First-principles data

SrLa2SnO6 in R-3 was studied in SevenNet-l3i5 (machine-learned potential), where its volume equals 16.2 Å³/atom.